| compound | symmetry | system | functional | result |
|---|---|---|---|---|
| MgB2C2 | Pnnm | temperature: 600 K | DFT (r2SCAN) | third-order anharmonic force in classically sampled thermal configurations as a percent of the harmonic force 14; 4ph percentage of the scattering rate of heat-carrying modes 8; percent of lattice heat conduction due to interband phonon tunneling 2 |
| BaSiO3 | C2/c | at 300 K | DFT (r2SCAN) | 50% quantile of the κ_L-weighted phonon frequency distribution 44 cm^-1; 90% quantile of the κ_L-weighted phonon frequency distribution 105 cm^-1 |
| CO2 | P4_2/mnm | - | r2SCAN+rVV10 | √⟨u²⟩ per Cartesian component for C at 0 K 0.078 Å; √⟨u²⟩ per Cartesian component for O at 0 K 0.091 Å |
| CaB5O7F3 | Cmc2_1 | - | hybrid DFT (HSE06) | ion-clamped dielectric constant 2.31; refractive index n 1.52; birefringence 0.092; sub-gap reflectivity R 0.043; α_e 11.9 Å³ per formula unit |